First-principles data

amorphous In-Ga-Zn oxide (In:Ga:Zn = 3:1:2), Zn atom (bonded to 4 O; 3.47 Å from the defect) at an O vacancy holding one H (charge +1; as H on metal; the missing O was bonded to 2 In and 2 Zn; nearest metals Zn at 1.8 Å, In at 2.1 Å, In at 2.5 Å, Zn at 2.6 Å and In at 3.1 Å); DFT (r2SCAN) (remark: such values missed their lab check; a learned potential made the glass); quadrupole coupling C_Q of ⁶⁷Zn 23.7 MHz; field-gradient asymmetry η 0.85
a-InGaZnO (In:Ga:Zn = 3:1:1), Zn atom (bonded to 5 O; 3.14 Å from the defect) at an O vacancy holding two H (charge +2; as one H on metal and a hydroxyl; the missing O was bonded to 2 In and 2 Zn; nearest metals In at 2.0 Å, Zn at 2.2 Å, In at 2.4 Å, Zn at 2.7 Å and Zn at 3.1 Å); DFT (r2SCAN) (remark: such values missed their lab check; a learned potential made the glass); quadrupole coupling C_Q of ⁶⁷Zn -26.4 MHz; field-gradient asymmetry η 0.31
a-InGaZnO (In:Ga:Zn = 4:2:3), Zn atom (neighbours O at 1.90, 2.00, 2.02 and 2.05 Å; nearest metal Zn at 2.91 Å; 2.43 Å from the defect) at interstitial H (charge +1; as a hydroxyl; nearest metals Zn at 2.3 Å, Zn at 2.4 Å, Zn at 2.8 Å, In at 2.9 Å and Zn at 2.9 Å); HSE06 on r2SCAN geometries (remark: such values missed their lab check; a learned potential made the glass); quadrupole coupling C_Q of ⁶⁷Zn 21.1 MHz; field-gradient asymmetry η 0.55
a-InGaZnO (In:Ga:Zn = 5:1:6), Zn atom (bonded to 4 O; 2.46 Å from the defect) at interstitial H (charge -1; as a hydroxyl; nearest metals Zn at 2.1 Å, In at 2.4 Å, Zn at 2.5 Å, Zn at 2.6 Å and Zn at 2.9 Å); HSE06 on r2SCAN geometries (remark: such values missed their lab check; a learned potential made the glass; the structure isn't a minimum in HSE06; it may ionize in a larger cell; metals trap two of the electrons, and in HSE06 such forms are almost never as stable as charge +1; includes a lasting rearrangement of the glass); quadrupole coupling C_Q of ⁶⁷Zn 15.8 MHz
amorphous InGaZnO4 of low density (5.24 g/cm³), Zn atom (bonded to 3 O; to 4 O without the defect; 3.02 Å from the defect) at an O vacancy (charge 0; the missing O was bonded to 1 In, 1 Ga and 1 Zn; nearest metals Ga at 1.5 Å, In at 1.9 Å, Zn at 3.0 Å, Zn at 3.4 Å and Zn at 3.7 Å); LAK on r2SCAN geometries (remark: such values missed their lab check; a learned potential made the glass); quadrupole coupling C_Q of ⁶⁷Zn 48.7 MHz
amorphous In-Ga-Zn oxide (In:Ga:Zn = 2:1:1), Zn atom (bonded to 3 O; to 4 O without the defect; 1.79 Å from the defect) at an O vacancy (charge 0; the missing O was bonded to 3 In and 1 Zn; nearest metals Zn at 1.8 Å, In at 1.9 Å, In at 2.1 Å, In at 2.2 Å and In at 3.6 Å); DFT (r2SCAN) (remark: such values missed their lab check; a learned potential made the glass; includes a lasting rearrangement of the glass); quadrupole coupling C_Q of ⁶⁷Zn -18.7 MHz; field-gradient asymmetry η 0.60
a-InGaZnO (In:Ga:Zn = 1:2:1), Zn atom (bonded to 4 O; 3.77 Å from the defect) at interstitial H (charge +1; as a hydroxyl; nearest metals Ga at 2.5 Å, Ga at 2.5 Å, In at 2.6 Å, Ga at 2.9 Å and Ga at 3.3 Å); HSE06 on r2SCAN geometries (remark: such values missed their lab check; a learned potential made the glass); quadrupole coupling C_Q of ⁶⁷Zn -19.2 MHz
a-InGaZnO (In:Ga:Zn = 1:3:6), Zn atom (bonded to 3 O; to 4 O without the defect; 2.37 Å from the defect) at an O vacancy (charge +2; the missing O was bonded to 1 Ga and 3 Zn; nearest metals Ga at 2.1 Å, Zn at 2.4 Å, Zn at 2.4 Å, Zn at 2.6 Å and Zn at 2.9 Å); DFT (r2SCAN) (remark: such values missed their lab check; a learned potential made the glass; includes a lasting rearrangement of the glass); quadrupole coupling C_Q of ⁶⁷Zn 56.3 MHz; field-gradient asymmetry η 0.11
a-Ga-Zn-O (cation ratio Ga:Zn = 5:1), Zn atom (bonded to 3 O and 1 H; to 4 O without the defect; 1.84 Å from the defect) at an O vacancy holding one H (charge +1; as H on metal; the missing O was bonded to 2 Ga and 2 Zn; nearest metals Ga at 1.9 Å, Zn at 2.0 Å, Zn at 2.3 Å, Ga at 2.4 Å and Ga at 3.2 Å); DFT (r2SCAN) (remark: such values missed their lab check; a learned potential made the glass); quadrupole coupling C_Q of ⁶⁷Zn 38.7 MHz; field-gradient asymmetry η 0.49
a-InGaZnO (In:Ga:Zn = 1:3:2), Zn atom (bonded to 4 O; 2.47 Å from the defect) at interstitial H (charge -1; as a hydroxyl; nearest metals Zn at 2.4 Å, Zn at 2.5 Å, Zn at 2.8 Å, In at 2.9 Å and Ga at 2.9 Å); LAK on r2SCAN geometries (remark: such values missed their lab check; a learned potential made the glass; metals trap two of the electrons, and in HSE06 such forms are almost never as stable as charge +1); quadrupole coupling C_Q of ⁶⁷Zn -17.8 MHz
a-Ga-Zn-O (cation ratio Ga:Zn = 1:5), Zn atom (bonded to 4 O; 3.12 Å from the defect) at interstitial H (charge -1; as a hydroxyl; nearest metals Zn at 2.4 Å, Zn at 2.4 Å, Zn at 2.6 Å, Zn at 2.6 Å and Zn at 2.7 Å); DFT (r2SCAN) (remark: such values missed their lab check; a learned potential made the glass; metals trap two of the electrons, and in HSE06 such forms are almost never as stable as charge +1; includes a lasting rearrangement of the glass); quadrupole coupling C_Q of ⁶⁷Zn 23.8 MHz; field-gradient asymmetry η 0.78
a-In-Zn-O (cation ratio In:Zn = 1:1), Zn atom (bonded to 4 O at 1.91 to 2.01 Å), pristine, quenched model 1; DFT (r2SCAN) (remark: such values missed their lab check; a learned potential made the glass); quadrupole coupling C_Q of ⁶⁷Zn 10.0 MHz; field-gradient asymmetry η 0.79
amorphous In-Zn oxide (In:Zn = 1:5), Zn atom (bonded to 4 O; 3.07 Å from the defect) at an O vacancy holding two H (charge 0; as two H on metals; the missing O was bonded to 1 In and 3 Zn; nearest metals Zn at 2.0 Å, Zn at 2.1 Å, In at 2.4 Å, Zn at 2.6 Å and Zn at 2.6 Å); DFT (r2SCAN) (remark: such values missed their lab check; a learned potential made the glass); quadrupole coupling C_Q of ⁶⁷Zn 20.3 MHz; field-gradient asymmetry η 0.40
a-InGaZnO (In:Ga:Zn = 1:1:4), Zn atom (bonded to 4 O; 3.95 Å from the defect) at interstitial H (charge -1; as H on metal; nearest metals Zn at 1.7 Å, In at 1.9 Å, Zn at 2.5 Å, In at 2.9 Å and Zn at 3.2 Å); HSE06 on r2SCAN geometries (remark: such values missed their lab check; a learned potential made the glass; usually not the lowest form at this charge); quadrupole coupling C_Q of ⁶⁷Zn 23.0 MHz
a-InGaZnO (In:Ga:Zn = 1:1:2), Zn atom (bonded to 4 O at 1.99 to 2.04 Å), pristine, quenched model 3; r2SCAN with semicore states (remark: such values missed their lab check; a learned potential made the glass); quadrupole coupling C_Q of ⁶⁷Zn 25.0 MHz
a-In-Zn-O (cation ratio In:Zn = 1:3), Zn atom (bonded to 4 O; 2.38 Å from the defect) at interstitial H (charge -1; as a hydroxyl; nearest metals Zn at 2.4 Å, Zn at 2.5 Å, Zn at 2.6 Å, Zn at 2.6 Å and Zn at 2.7 Å); LAK on r2SCAN geometries (remark: such values missed their lab check; a learned potential made the glass; it may ionize in a larger cell; metals trap two of the electrons, and in HSE06 such forms are almost never as stable as charge +1); quadrupole coupling C_Q of ⁶⁷Zn -21.6 MHz